Mo4WNb (Cmm2, No. 35), (100) surface plane, 9.5 Å film | HSE (remark: doubtful: it includes the strain energy of another functional's geometry) | γ_surf 3.68 J/m^2
Al2Cs2P2S (C2/m, No. 12), (110) surface plane, 11.2 Å film | HSE | γ_surf 0.33 J/m^2
Zn2Ni3Ti (P-3m1, No. 164), (10-10) surface plane, 10.6 Å film | MACE-MPA-0 (machine-learned potential) | γ_surf 1.83 J/m^2
Au3Ag4In2 (C2/m), (001) surface, 8.2 Å film | LDA (remark: doubtful: it includes the strain energy of another functional's geometry) | γ_surf 1.51 J/m^2
ZnNi8Co2 (C2/m, No. 12), (100) surface plane, 18.2 Å film | r²SCAN | γ_surf 2.79 J/m^2
VNb2TaN4 (P-6m2, No. 187), (11-20) surface plane, 4.3 Å film | GGA-PBEsol | γ_surf 3.23 J/m^2
ScY2N3 (Immm, No. 71), (010) surface plane, 7.1 Å film | MACE-MPA-0 (machine-learned potential) | γ_surf 1.13 J/m^2
ordered Ga0.6Al0.4Sb (C2, No. 5), (100) surface plane, 4.8 Å film | SOGGA (remark: doubtful: it includes the strain energy of another functional's geometry) | γ_surf 0.84 J/m^2
Pt3Zr2Si4 (Cmce, No. 64), (110) surface plane, 5.1 Å film | GGA-PBEsol | γ_surf 1.69 J/m^2
Fe8Si (I4/mmm), (101) surface, 6.2 Å film | HSE (remark: doubtful: it includes the strain energy of another functional's geometry) | γ_surf 0.65 J/m^2
Ir4Rh5Ni (P4/mmm), (110) surface, 5.7 Å film | r²SCAN | γ_surf 2.83 J/m^2
CoIn2 (I4/mcm), (101) surface, 10.5 Å film | HSE (remark: doubtful: it includes the strain energy of another functional's geometry) | γ_surf 0.86 J/m^2
Nb2TaSi2 (P4/mbm, No. 127), (100) surface plane, 6.7 Å film | HSE (remark: doubtful: it includes the strain energy of another functional's geometry) | γ_surf 2.81 J/m^2
AuPd2Ba (R-3m, No. 166), (10-10) surface plane, 4.0 Å film | optB88-vdW (remark: doubtful: it includes the strain energy of another functional's geometry) | γ_surf 1.05 J/m^2
BiSc2O2 (I4/mmm, No. 139), (101) surface plane, 3.5 Å film | MS-B86bl (remark: doubtful: it includes the strain energy of another functional's geometry) | γ_surf 0.73 J/m^2
RbMgBi (P4/nmm), (100) surface, 12.4 Å film | revTPSS (remark: doubtful: it includes the strain energy of another functional's geometry) | γ_surf 0.38 J/m^2
orthorhombic CaTiO3 (Pnma), (001) surface, 8.0 Å film | r²SCAN | γ_surf 1.22 J/m^2
Cr8Ru (I4/mmm), (110) surface, 18.1 Å film | HSE (remark: doubtful: it includes the strain energy of another functional's geometry) | γ_surf 4.01 J/m^2
CsO3Br (R3m, No. 160), (11-20) surface plane, 16.1 Å film | PBEsol+D3 (remark: doubtful: it includes the strain energy of another functional's geometry) | γ_surf 0.37 J/m^2
HfOsAs (P-62m), (10-10) surface, 16.9 Å film | MACE-MPA-0 (machine-learned potential) (remark: doubtful) | γ_surf 1.87 J/m^2
Ni4PdS8 (F-43m, No. 216), (001) surface plane, 9.4 Å film | r2SCAN+rVV10 | γ_surf 0.59 J/m^2
HfCu2BaSe4 (I222, No. 23), (001) surface plane, 4.2 Å film | PET-OMat-S (machine-learned potential) | γ_surf 0.17 J/m^2
RuTi3 (Immm, No. 71), (010) surface plane, 13.3 Å film | HSEsol (remark: doubtful: it includes the strain energy of another functional's geometry) | γ_surf 2.43 J/m^2
Sc7Ge2Te2 (Imm2, No. 44), (010) surface plane, 6.9 Å film | HSE (remark: doubtful: it includes the strain energy of another functional's geometry) | γ_surf 1.49 J/m^2